Calculations on near-interface Si_Hf in an a-HfO2/a-SiO2 stack (0.3 Å into the amorphous HfO2 from interface 2, at a site bonded to 7 O) with HISS (remark: one site in one model; involves a charge at which the stack's own anions bond to each other; not converged with the cell's size; the same calculation in HSE06 missed its lab check) yield a Fermi level above the amorphous HfO2 VBM at which charge states +2 and 0 have equal formation energy of 1.48 eV.